Calculated properties

Within GGA-PBE, Al2 As5 In3 (space group Cm, No. 8) is found to have a shortest As nearest-neighbour distance of 2.479 Å and a longest As–neighbour distance in the first coordination sphere of 2.687 Å. Within DFT-LDA, Ga5AlP5As (space group Cm) is found to have a shortest As nearest-neighbour distance of 2.321 Å and a longest As–neighbour distance in the first coordination sphere of 2.436 Å. Within GGA-PBE, LiCa4GaAs4 (space group Cm) is found to have a shortest As nearest-neighbour distance of 2.479 Å and a longest As–neighbour distance in the first coordination sphere of 3.113 Å. As2 Mn3 P2 W1 (space group Pm, No. 6) was studied in GGA-PBEsol, where its shortest As nearest-neighbour distance equals 2.324 Å and its longest As–neighbour distance in the first coordination sphere equals 2.739 Å. Within r²SCAN, GaAl4As5 (space group Cm) is found to have a shortest As nearest-neighbour distance of 2.455 Å and a longest As–neighbour distance in the first coordination sphere of 2.461 Å. Within GGA-PBE, Al4 As3 Sb1 (space group Cm, No. 8) is found to have a shortest As nearest-neighbour distance of 2.464 Å and a longest As–neighbour distance in the first coordination sphere of 2.524 Å. As2 In5 P1 Sb2 (space group Cm, No. 8) was studied in GGA-PBEsol, where its shortest As nearest-neighbour distance equals 2.624 Å and its longest As–neighbour distance in the first coordination sphere equals 2.661 Å.